{"formula": "5-layer stack of WS2 in AbA BcB CaC AcA CaC stacking", "case": "sites lettered from the bottom, anions in capitals", "xc": "optB86b-vdW", "remark": "not checked against measurements", "Δz between the facing atomic planes of layers 1 and 2 (bottom layer = 1) [angstrom]": 3.066, "Δz between the facing atomic planes of layers 2 and 3 (bottom layer = 1) [angstrom]": 3.065, "Δz between the facing atomic planes of layers 3 and 4 (bottom layer = 1) [angstrom]": 3.073, "Δz between the facing atomic planes of layers 4 and 5 (bottom layer = 1) [angstrom]": 3.075}